{"compound": "BaLaAgS3", "space_group": "P21/m", "method": "HSE06 hybrid DFT", "cell volume per atom [Å³/atom]": 25.4}
{"compound": "In2CoNiSb2 (indium cobalt nickel antimonide)", "system": "(11-20) thin film, around 9 Å thick, {110} surface in the parent cubic setting", "method": "DFT (PBEsol)", "cell parameter a [Å]": 7.517, "unit cell dimension b [Å]": 7.530, "average nearest-neighbor distance [Å]": 2.584, "z_max − z_min of the atomic positions [Å]": 6.760}
{"compound": "monoclinic Ga7AlAs8 (gallium aluminum arsenide)", "space_group": "Cm", "system": "neutral vacant arsenic site (site 8 of 8), 48 atoms per supercell", "method": "r2SCAN meta-GGA", "remark": "doubtful: the moment doesn't fit the electron count, so bands are partly filled on this k-mesh", "theoretical HOMO-LUMO gap [eV]": 0.000}
{"compound": "tetragonal Ti4N3 (titanium nitride)", "space_group": "I4/mmm", "method": "PET-MAD-S 1.6 (machine-learned potential)", "heat of formation [eV atom⁻¹]": -1.84}
{"compound": "hexagonal La3Rh2AgIn3 intermetallic", "space_group": "P-62m", "system": "(10-10) face, d_slab = 6.5 Å", "method": "PET-MAD-S 1.6 (machine-learned potential)", "surface energy σ [J/m2]": 1.10}
{"compound": "cubic Sc4Sn3 intermetallic", "space_group": "I-43d", "system": "neutral vacant scandium site, 28-atom cell, Sn-rich growth conditions", "method": "MACE-MPA-0 (machine-learned potential)", "E_form [eV]": 0.98}
{"compound": "tetragonal Ba6SiGeO2", "space_group": "I-42m", "method": "SG4", "cell volume per atom [Å³/atom]": 29.6}
{"compound": "Sr2Al7Si", "space_group": "P-4m2", "method": "HSE06 hybrid DFT", "average DOS within approximately ±0.4 eV of the Fermi level [states/eV per atom]": 0.241}
{"compound": "ZrS3", "space_group": "P21/m", "system": "Zn substituting for Zr, 1 in 8", "method": "DFT-LDA", "theoretical largest spacing between adjacent energy levels near the Fermi level [eV]": 0.538, "theoretical HOMO-LUMO gap [eV]": 0.538, "measured": "undoped ZrS3 (monoclinic, P21/m): optical gap = 2.17 eV (single crystal, optical transmission)"}
{"compound": "monoclinic Mo2VSe5Te", "space_group": "Cm", "system": "nanosheet, 1-layer slab", "method": "r2SCAN meta-GGA", "remark": "doubtful", "E_vac − E_VBM [eV]": 5.63}
{"compound": "orthorhombic CsRb3Ge2Cl6Br2", "space_group": "Amm2", "method": "DFT (PBEsol)", "cell volume per atom [Å³/atom]": 32.4}
{"compound": "chalcopyrite silver aluminum selenide", "space_group": "I-42d", "system": "sodium substituting for aluminum, dopant: Na, 10%", "method": "r2SCAN meta-GGA", "cell parameter a [Å]": 5.980, "lattice parameter c [Å]": 11.19, "mean distance between the dopant and its 4 nearest neighbours [Å]": 2.731, "per-atom volume change ΔV/V0 [%]": 1.548}
{"compound": "tetragonal Ba2CuBiO6 (barium copper bismuth oxide)", "space_group": "I4/mmm", "system": "neutral vacant copper site, 40 atoms per supercell", "method": "r2SCAN meta-GGA", "remark": "doubtful: the moment doesn't fit the electron count, so bands are partly filled on this k-mesh", "total spin magnetic moment of the cell [μB]": 2.745, "maximum atom-resolved spin moment [μB]": 0.386}
{"compound": "hexagonal LaMn6Sn4Ge2 (lanthanum manganese tin germanide)", "space_group": "P6/mmm", "system": "(10-11) face, d_slab = 4.1 Å", "method": "r2SCAN meta-GGA", "theoretical energy gap [eV]": 0.00}
{"compound": "Hf6C5", "space_group": "R-3m", "system": "neutral Hf vacancy (site 3 of 3), 33-atom cell", "method": "r2SCAN meta-GGA", "mean outward displacement of first-shell atoms from the defect site [Å]": 0.188, "largest displacement of a host atom [Å]": 0.262}
{"compound": "triclinic Ta3Nb2TiC6 (tantalum niobium titanium carbide)", "space_group": "P-1", "system": "boron substituting for carbon (next to 2 Nb, 3 Ta and 1 Ti), site fraction 1/12", "method": "DFT (PBEsol)", "energy of substitution [eV]": 0.23}
{"compound": "orthorhombic HfTa3Si2 (hafnium tantalum silicide)", "space_group": "Fmm2", "method": "r2SCAN meta-GGA", "average DOS within approximately ±0.2 eV of the Fermi level [states/eV per atom]": 0.527}
{"compound": "monoclinic VHf2Se4S2", "space_group": "C2/m", "method": "r²SCAN+rVV10", "remark": "doubtful", "average DOS within approximately ±0.4 eV of the Fermi level [states/eV per atom]": 0.357}
{"compound": "(0001)-oriented rhombohedral magnesium orthovanadate surface", "space_group": "R-3m", "system": "d_slab = 13.7 Å", "method": "r2SCAN meta-GGA", "E_vac − E_VBM [eV]": 7.16}
{"compound": "tetragonal BaSr2AlO (barium strontium aluminum oxide)", "space_group": "P4/mmm", "method": "r²SCAN+rVV10", "remark": "doubtful: the cell and its end members may not have kept one structure", "ΔE_mix vs. Pm-3m Ba3AlO and Pm-3m Sr3AlO [meV/atom]": 16.70}
{"compound": "tetragonal Sr2AgZn4Ga3 intermetallic", "space_group": "P-4m2", "system": "neutral silver-on-zinc antisite (site 3 of 3), 30 atoms per supercell", "method": "optB88-vdW", "average DOS within approximately ±0.4 eV of the Fermi level [states/eV per atom]": 0.418}
{"compound": "monoclinic In5GaSb6 (indium gallium antimonide)", "space_group": "C2", "system": "(100) face, d_slab = 13.7 Å", "method": "HISS+SOC", "E_vac − E_VBM [eV]": 4.89}
{"compound": "(100)-oriented monoclinic Cd5S2Se3 surface", "space_group": "C2", "system": "d_slab = 14.2 Å", "method": "r²SCAN+rVV10", "CBM depth below vacuum [eV]": 4.91}
{"compound": "V3Mo2", "space_group": "R-3m", "system": "(11-20) surface, 6.3 Å film", "method": "MS-B86bl", "remark": "doubtful: it includes the strain energy of another functional's geometry", "surface energy σ [J/m2]": 2.95}
{"compound": "monoclinic MnGeSe4", "space_group": "P2/m", "method": "OFR2", "remark": "doubtful: it includes the strain energy of another functional's geometry", "heat of formation [eV atom⁻¹]": -0.39}
{"compound": "Cd2HgTe3", "system": "(010) film, about 14 Å thick ({110} on the underlying cubic axes)", "method": "HISS", "CBM depth below vacuum [eV]": 3.83}
{"compound": "Ni2CuAl5", "space_group": "R3m", "system": "(11-20) surface, 4.2 Å film", "method": "r²SCAN+rVV10", "surface energy σ [J/m2]": 1.64}
{"compound": "monoclinic LaPdAuSn2 intermetallic", "space_group": "P2_1/m", "system": "(010) face, d_slab = 6.9 Å", "method": "DFT (PBEsol)", "work function φ [eV]": 4.14}
{"compound": "Ca3Ni2Ga3", "space_group": "P21/m", "system": "Sc substituting for Ca (9-fold site), 1 in 12", "method": "DFT (PBEsol)", "average DOS within approximately ±0.4 eV of the Fermi level [states/eV per atom]": 0.661}
{"compound": "tetragonal CaNiAgGe (calcium nickel silver germanide)", "space_group": "P4/nmm", "system": "(101) face, d_slab = 11.0 Å", "method": "MS1", "average DOS within approximately ±0.2 eV of the Fermi level [states/eV per atom]": 0.425}
{"compound": "tetragonal RbMgBi intermetallic", "space_group": "P4/nmm", "system": "neutral vacant magnesium site, supercell size: 24 atoms, reference: pure elements", "method": "DFT (PBEsol)", "remark": "doubtful", "E_form [eV]": 2.11}
{"compound": "monoclinic HfSn2S2Se4", "space_group": "C2/m", "method": "rVV10", "heat of formation [eV atom⁻¹]": -0.65}